First-principles data

Compound & Space group & System & Functional & Remark & Change in the relaxed work of separation per Zr atom (its segregation energy from the crystal to the new surface, negative if it embrittles) [eV] & Relative change in the relaxed work of separation (from the pure crystal's) [%] & Relaxed work of separation (both faces together) [J/m²] \\
\hline
MoSi2 & I4/mmm, No. 139 & cleavage along a (001) plane doped with Zr at Mo sites, C11b structure, 2.44 Zr per nm² or 1 per 4 primitive cells of the plane, neutral cell, cut between atomic planes 1.33 Å apart, with Si outermost on both sides & r2SCAN+rVV10 on r2SCAN geometries & not checked against measurements & -1.81 & -12.9 & 4.77 \\